First-principles data

r2SCAN+rVV10 run on LaLuSe₃ [Cmcm, no. 63] finished: hydrogenic donor ionization energy ED = 30.2 meV, effective Bohr radius of a hydrogenic donor = 13.4 Å, static dielectric constant for point-charge screening = 17.8
r²SCAN run on BaGa₁₂O₁₉ [P6₃mc, no. 186] finished: hydrogenic donor ionization energy ED = 26.3 meV, effective Bohr radius of a hydrogenic donor = 20.5 Å, static dielectric constant for point-charge screening = 13.3
r²SCAN run on SiC [Pa-3] finished: hydrogenic donor ionization energy ED = 21.7 meV, effective Bohr radius of a hydrogenic donor = 22.9 Å, static dielectric constant for point-charge screening = 14.5
r²SCAN run on CuCdGaS₃ [Cm, no. 8] finished: hydrogenic donor ionization energy ED = 19.4 meV, effective Bohr radius of a hydrogenic donor = 36.0 Å, static dielectric constant for point-charge screening = 10.3
r²SCAN run on rutile GeO₂ finished: hydrogenic donor ionization energy ED = 26.7 meV, effective Bohr radius of a hydrogenic donor = 21.0 Å, static dielectric constant for point-charge screening = 12.8
r²SCAN run on YBiO4 [P2/c] finished: hydrogenic donor ionization energy ED = 12.2 meV, effective Bohr radius of a hydrogenic donor = 24.4 Å, static dielectric constant for point-charge screening = 24.1
r2SCAN+rVV10 run on Ag2InGaTe2Se2 [C2] finished: hydrogenic donor ionization energy ED = 7.9 meV, effective Bohr radius of a hydrogenic donor = 77.8 Å, static dielectric constant for point-charge screening = 11.6
r2SCAN+rVV10 run on spinel CdAl₂S₄ [Fd-3m, no. 227] finished: hydrogenic donor ionization energy ED = 65.1 meV, effective Bohr radius of a hydrogenic donor = 10.6 Å, static dielectric constant for point-charge screening = 10.5